Computed values

When Pd2ThY [Amm2] is calculated with r2SCAN, the Pd 4d PDOS per atom integrated over occupied states is 9.2 and the occupied Pd 4d band center relative to the Fermi level is -3.74 eV.
When As2Cs2Sn [Ibam] is calculated with r²SCAN+rVV10, the Cs 5p PDOS per atom integrated over occupied states is 6.0, the DOS-weighted average of E − E_VBM over occupied Cs 5p states is -9.31 eV, the Sn 5s PDOS per atom integrated over occupied states is 1.3, the DOS-weighted average of E − E_VBM over occupied Sn 5s states is -7.59 eV, the Sn 5p PDOS per atom integrated over occupied states is 2.3 and the As 4s PDOS per atom integrated over occupied states is 1.7.
When C8H12Cl4FeN6 [P-1] is calculated with r²SCAN+rVV10, the Fe 3d PDOS per atom integrated over occupied states is 6.1, the DOS-weighted average of E − E_VBM over occupied Fe 3d states is -3.65 eV, the C 2p PDOS per atom integrated over occupied states is 2.4, the DOS-weighted average of E − E_VBM over occupied C 2p states is -7.04 eV, the N 2p PDOS per atom integrated over occupied states is 3.4 and the DOS-weighted average of E − E_VBM over occupied N 2p states is -7.10 eV.
When CrHfN2 [R-3m] is calculated with r2SCAN, the Cr 3d PDOS per atom integrated over occupied states is 4.5, the occupied Cr 3d band center relative to the Fermi level is -3.60 eV, the Hf 5d PDOS per atom integrated over occupied states is 2.3, the occupied Hf 5d band center relative to the Fermi level is -5.62 eV, the N 2p PDOS per atom integrated over occupied states is 4.2 and the occupied N 2p band center relative to the Fermi level is -5.95 eV.
We ran r²SCAN+U on FeO24P6Sb2Ti3 [R3] and found that its Sb 5p PDOS per atom integrated over occupied states is 1.3, its DOS-weighted average of E − E_VBM over occupied Sb 5p states is -6.32 eV, its P 3p PDOS per atom integrated over occupied states is 1.0, its DOS-weighted average of E − E_VBM over occupied P 3p states is -7.50 eV, its O 2p PDOS per atom integrated over occupied states is 4.9 and its DOS-weighted average of E − E_VBM over occupied O 2p states is -5.36 eV.
We ran r2SCAN on BeF4LiRb [P63] and found that its Rb 4p PDOS per atom integrated over occupied states is 5.9, its DOS-weighted average of E − E_VBM over occupied Rb 4p states is -6.46 eV, its F 2p PDOS per atom integrated over occupied states is 5.7 and its DOS-weighted average of E − E_VBM over occupied F 2p states is -1.19 eV.
We ran r2SCAN on Mn3Zr2 [Fdd2] and found that its Zr 4d PDOS per atom integrated over occupied states is 3.2, its occupied Zr 4d band center relative to the Fermi level is -1.86 eV, its Mn 3d PDOS per atom integrated over occupied states is 5.7 and its occupied Mn 3d band center relative to the Fermi level is -2.65 eV.
We ran r2SCAN on Ga7Pd2Y3 [Cmmm] and found that its Ga 4p PDOS per atom integrated over occupied states is 2.1 and its occupied Ga 4p band center relative to the Fermi level is -2.93 eV.
We ran r2SCAN on As12BaRh4 [Im-3] and found that its As 4p PDOS per atom integrated over occupied states is 3.4 and its occupied As 4p band center relative to the Fermi level is -4.52 eV.
When GaLiOS [Pmc21] is calculated with r2SCAN, the Ga 4s PDOS per atom integrated over occupied states is 0.7, the DOS-weighted average of E − E_VBM over occupied Ga 4s states is -6.32 eV, the Ga 4p PDOS per atom integrated over occupied states is 1.2, the DOS-weighted average of E − E_VBM over occupied Ga 4p states is -4.47 eV, the O 2p PDOS per atom integrated over occupied states is 5.1 and the DOS-weighted average of E − E_VBM over occupied O 2p states is -2.75 eV.
When C11H17NO3S [P-1] is calculated with r²SCAN+rVV10, the C 2p PDOS per atom integrated over occupied states is 2.9, the DOS-weighted average of E − E_VBM over occupied C 2p states is -4.16 eV, the H 1s PDOS per atom integrated over occupied states is 0.7, the DOS-weighted average of E − E_VBM over occupied H 1s states is -4.76 eV, the O 2p PDOS per atom integrated over occupied states is 4.8 and the DOS-weighted average of E − E_VBM over occupied O 2p states is -3.20 eV.
We ran r²SCAN+rVV10 on Ba8Pd3Pt [R-3m] and found that its Ba 5p PDOS per atom integrated over occupied states is 6.0, its occupied Ba 5p band center relative to the Fermi level is -14.26 eV, its Pd 4d PDOS per atom integrated over occupied states is 9.7, its occupied Pd 4d band center relative to the Fermi level is -2.99 eV, its Pt 5d PDOS per atom integrated over occupied states is 9.5 and its occupied Pt 5d band center relative to the Fermi level is -3.10 eV.